Calculated properties

When HCN adsorbed on Si-terminated NbSi₂(101̄2) with 3.9 × 10¹⁴ atoms/cm² of predeposited Si (surface cell area 1.53 nm²) is calculated with rev-vdW-DF2 (remark: this method missed its lab check on clean surfaces; the search may have missed a lower arrangement of the layer; the clean surface was searched harder than the layer), the shift in adsorption energy vs. the clean surface (positive if weaker) is 0.59 eV.

We ran r2SCAN + harmonic transition-state theory on an added hydrogen atom in amorphous Ta₅₀C₂₅N₂₅ (mean of per-cell values, not corrected for tunneling) (remark: not checked against measurements; the chain of hops may not join up in DFT; a cell of the glass isn't fully settled; the settled glass's own saddles weren't calculated, which makes the barrier unsure; for H in metallic glasses such barriers are mostly above the measured ones; a learned potential made the glass; may be off by several orders of magnitude) and found that its common logarithm of the diffusion coefficient D (m² s⁻¹) at 25 °C is -32.8, its common logarithm of the diffusion coefficient D (m² s⁻¹) at 100 °C is -27.4 and its common logarithm of the diffusion coefficient D (m² s⁻¹) at 400 °C is -18.0.

When the aqueous oxidation of the Si-Si bond of SiF3-SiH2BH3⁻ (a cluster model of boron-doped silicon) by HO2⁻ (3 additional explicit water molecules, 1 M etchant, stepwise oxidation) is calculated with DLPNO-CCSD(T)/CBS//B3LYP-D4 plus ωB97M-V/SMD solvation (remark: this method missed its lab check; continuum solvation is poor at so high a charge), the free energy of the pre-reaction complex with respect to the isolated reactants at 25 °C is 24.0 kJ mol⁻¹, the free energy of the adduct intermediate relative to the isolated reactants at 25 °C is -13.2 kJ mol⁻¹, the Gibbs free energy of TS2 (Si–O formation, Si–Si and O–O cleavage, H transfer) relative to the separated reactants at 25 °C is 14.5 kJ mol⁻¹ and the G_rel of the product complex (25 °C, reference: infinitely separated reactants) is -580.6 kJ mol⁻¹.

We ran RPBE//r2SCAN+rVV10 on the reaction O-Si(SiCl3)Cl2* + H2O + NH3 → O-Si(SiCl3)Cl(OH)* + NH3·HCl (co-reactant's ligand exchange; following O-H* + Si2Cl6 → O-Si(SiCl3)Cl2* + HCl; the grafted Si is bonded to one O of the surface; SiCl3 = trichlorosilyl) on α-cristobalite SiO₂(101) with a single-silanol surface concentration of 4.9 × 10¹⁴ cm⁻² (1.63 nm² supercell) (remark: r2SCAN+rVV10 missed its lab check on barriers) and found that its energy barrier relative to the adsorbed reactants is 0.40 eV, its TS energy relative to isolated reactants is -0.29 eV and its back-reaction barrier from the surface-bound products is 0.87 eV.

We ran rev-vdW-DF2 on one Zr atom filling a single Si vacancy in the top atomic layer of the Si-terminated (011) facet of IrSi (b < a < c setting) and found that its Zr height above the topmost atoms of the clean surface is 0.56 Å, its deviation of the zirconium atom from the regular lattice position is 0.58 Å, its r(Zr–nearest Ir) is 2.62 Å, its r(Zr–nearest Si) is 2.89 Å, its Bader charge on Zr is 1.46 e and its maximum host-atom displacement is 0.27 Å.

When magnesium-doped GaP (F-43m) with a dopant concentration of 3.9×10²⁰ atoms/cm³ (1.56% of the gallium replaced) (periodically repeated neutral dopants, lattice constants fixed at the undoped r2SCAN values, no SOC) is calculated with r2SCAN meta-GGA (remark: the same calculation in HSE06 missed its lab check), the rigid-band m*_opt of the dopant-free host at matched hole concentration is 0.440 m0 and the rigid-band unscreened plasma energy of the pristine host at equal hole density is 1.10 eV.

We ran r2SCAN meta-GGA on N on P's site next to O on P's site in zinc-blende GaP (F-43m) (charge +1, Cs symmetry) and found that its smallest bond length r(N–Ga) at the defect centre (64-site cell, one-point Brillouin-zone sampling) is 1.960 Å, its average distance between the defect O and its 3 neighbouring Ga atoms in a supercell of 64 lattice sites sampled at a single k-point is 2.016 Å and its total spin moment m_spin is 0 μB.

When a surface Hf atom (bonded to 6 O, and to Cl of the adsorbate; 1.3 Å below the adsorbate-free surface's top heavy atom; one of 3 alike) beside reacted SOCl2 (split into ClOS (on Hf and O) and Cl (on Hf)) on clean monoclinic HfO₂(1̄11) surface (adsorbate coverage of 0.76 per nm²) is calculated with r2SCAN ΔSCF on r2SCAN+rVV10 geometries (remark: its lab check passed, but had no case like this; its calibration, in a metal, may not carry over; other products may be lower; less sure for a transition metal in a compound), the Hf 4f7/2 binding energy (referenced to the vacuum level of the adsorbate-free surface, calibrated to one measured line) is 21.68 eV.

When an intact Hf–O bond close to the HfO₂/Ge(001) interface (1.8 Å into the amorphous HfO2 from interface 1, the upper (001) face of Ge against HfO2, total charge 0, reaction: among the atoms of Hf-O + H2O, a step that breaks Ge-Ge, O-Hf, O-Hf, Hf-O and O-H and forms Ge-O, Hf-O, Hf-O and O-H) is calculated with HISS (remark: one path at one site in one model; an end point may not be fully relaxed; the path dips below its start; not checked against measurements), the energy of the final state relative to the initial state is -0.94 eV.

When H trapped at a vacancy of Ti in C₂SiTi₃ (P6₃/mmc) (lowest-energy Ti site) is calculated with r2SCAN meta-GGA (remark: not checked against measurements; the lone vacancy reconstructs, with one Si atom moved from its own site to a site of Ti), the log10 of the vacancy concentration per host atom required to trap 50% of the H at 100 °C is -17.4, the log10 of the vacancy concentration per host atom required to trap 50% of the H at 400 °C is -9.6 and the log10 of the vacancy concentration per host atom required to trap 50% of the H at 800 °C is -6.0.

When an O atom (neighbours Ga at 1.81 Å (which has 4 O), Zn at 1.93 Å (4 O), Zn at 1.95 Å (4 O)) in low-density a-InGaZnO₄ (ρ = 5.24 g/cm³) (defect-free, melt-quenched sample 5, broadened by 1 eV, energy scale aligned to the experimental peak of ZnO) is calculated with LAK with a full core hole on r2SCAN geometries (remark: such values missed their lab check; a learned potential made the glass), the O K-edge XANES onset energy at σ = 0.25 Mb is 532.20 eV, the centroid energy of the O K-edge absorption spectrum between 528 and 548 eV is 538.82 eV, the O K-edge XANES peak energy (peak 1 of 3) is 533.8 eV, the O K-edge absorption peak energy (2nd of 3 peaks) is 536.4 eV and the oxygen K-edge NEXAFS peak position (3rd peak out of 3) is 538.5 eV.

When the point defect Sn_Al in ordered Ga₀.₂₅Al₀.₇₅P (P4̄3m) (atomically ordered alloy) is calculated with r2SCAN with HSE06 band edges + a hydrogenic model with r2SCAN's band mass (remark: this method missed its lab check), the donor level (+1/0) above Ev is 2.16 eV and the donor level (+1/0) below Ec is 0.15 eV.

When an O atom (bonded to 1 In and 2 Ga; 3.36 Å from the defect) at interstitial H (charge -1; as a hydroxyl; nearest metals Ga at 2.6 Å, Ga at 2.6 Å, Ga at 2.8 Å, Ga at 2.8 Å and In at 3.0 Å) in In-Ga-O in the amorphous phase (In:Ga at. ratio 1:5) is calculated with LAK on r2SCAN geometries (remark: such values missed their lab check; a learned potential made the glass; the structure isn't a minimum in HSE06; metals trap two of the electrons, and in HSE06 such forms are almost never as stable as charge +1; includes a lasting rearrangement of the glass), the C_Q(¹⁷O) is 4.07 MHz.

We ran ωB97M-V/SMD//B3LYP-D4 on the first transition state in the aqueous cleavage of the Si-N bond of Si(NH2)(OH)2-NH2 (a cluster model of silicon nitride) by HF with HCl (3 further explicit waters, etchant at 1 mol/L, its parts already together, associative path; at this point: Si-F forms and H transfer) and found that its Wiberg bond order (WBO) of the silicon–nitrogen bond to the leaving group is 0.52, its intrinsic atomic orbital partial charge on the central silicon atom is 1.86 e, its intrinsic atomic orbital (IAO) charge of the departing nitrogen is -0.79 e and its Wiberg index of the developing Si···F bond is 0.19.

We ran r2SCAN+rVV10 on wurtzite Al0.75Sc0.25N with O on 6.25% of the anion sites and compensating vacancies on 2.08% of the cation sites ((0001) film at +2% biaxial strain, one quasi-random Al35Sc12N45O3 cell, uniform polarization reversal through the layered hexagonal structure) and found that its VTS per cation is 20.43 Å³, its saddle-point c/a ratio is 1.330 and its computed bandgap energy (at the transition state) is 2.3 eV.

We ran r2SCAN meta-GGA on the point defect Naᵢ in Ni₂Si (nickel silicide) (Pnma) (remark: not checked against measurements; the whole cell distorts, so it may depend on the cell's size; it pushes an atom of Ni off its site) and found that its heat of solution of Na from bulk sodium is 5.33 eV.